Computed values

r2SCAN+rVV10 predicts that Ti3Tc2Ag [P4/mmm] has a density ρ of 8.00 g/cm³, an E_compound − E_competing phases of -5 meV/atom, an E_coh per atom of 5.60 eV/atom and a Fermi-level density of states of 0.71 per eV per atom.
r2SCAN meta-GGA gives TiTa2C2 [C2/c] a density ρ of 11.37 g/cm³, an E_compound − E_competing phases of 121 meV/atom, an E_coh per atom of 7.90 eV/atom and a Fermi-level density of states of 0.55 per eV per atom.
r2SCAN meta-GGA predicts that LiScNiSn [F-43m] has a modulus of rigidity of 71 GPa and a Young's modulus of 172 GPa.
r2SCAN+U predicts that RhTi7Si8O28 [C2] has a formation energy of -3.00 eV/atom.
HSE06 hybrid DFT predicts that Y5Nb2O12 [C2/m] has a theoretical smallest direct gap of 1.70 eV.
r2SCAN+rVV10 gives Sc2MoO6 [P42/mnm] a volume per atom of 11.6 Å³/atom.
HSE06 hybrid DFT predicts that Zn2GeSiN4 [Pmn21] has a theoretical bandgap of 3.49 eV.
r2SCAN's bands with HSE06's correction to the gap (with spin-orbit coupling) predicts that hexagonal antiperovskite Ba3SbN [P63/mmc] (temperature: 300, doping: 20) has a theoretical bandgap including spin-orbit coupling (negative if the bands overlap) of 1.38 eV.
HSE06 hybrid DFT predicts that Li2SrP2 [I4/mmm] has a theoretical bandgap of 0.61 eV.
r2SCAN+rVV10 gives AlSiTe [R-3m] a density ρ of 3.71 g/cm³, an E_compound − E_competing phases of 3 meV/atom and an E_coh per atom of 3.97 eV/atom.
r2SCAN meta-GGA gives BaUO4 [Pbcm] a volume per atom of 16.2 Å³/atom.
HSE06 hybrid DFT predicts that LuYO3 [P3m1] has a theoretical smallest direct gap of 5.81 eV.
RPA, on RPBE's structures predicts that alpha-Zr (0001) [P63/mmc] (sites: 1) has a H adsorption energy (RPA) of -1.08 eV.
r2SCAN meta-GGA gives L10 NiPt [P4/mmm] (no spin) a density ρ of 16.31 g/cm³, an E_coh per atom of 5.23 eV/atom and a Fermi-level density of states of 1.88 per eV per atom.
r2SCAN meta-GGA gives SrAl2O4 [P21] a formation energy of -3.34 eV/atom. In experiments on it, the formation enthalpy is -2340.5 kJ/mol (298 K).
r2SCAN+rVV10 predicts that MgAl10O16 [R3m] has a density ρ of 3.66 g/cm³, an E_compound − E_competing phases of 36 meV/atom and an E_coh per atom of 6.46 eV/atom.